First-principles data

OFR2 run on Nb3Mn2Pd (P4/mmm) finished: computed band gap = 0.00 eV
N12-SX run on Cs3Ag2I (P4/mmm), -3% uniaxial strain along [100] finished: computed band gap = 0.37 eV
DFT-HSE06 run on Cd3HgS4 (R3m) finished: computed band gap = 1.47 eV
BEEF-vdW run on Ga7As6Sb (R3m, No. 160), +3% (0001) biaxial strain finished: computed band gap = 0.00 eV
DFT-PBEsol run on α-NbO2, 6 GPa finished: computed band gap = 0.45 eV; vs lab value: NbO2 (I41/a) at ambient pressure: band gap = 0.88 eV
r²SCANh run on SrGe5Te6 (C2/m, No. 12), fixed SrSn5Te6 cell finished: computed band gap = 1.29 eV
DFT (LDA) run on Ag2CaSiS4 (Pmn21, No. 31) finished: computed band gap = 1.80 eV
DFT-r2SCAN run on Ac2Y4O8IBr (I4/mmm, No. 139), fixed Ac2La4O8IBr cell finished: computed band gap = 2.73 eV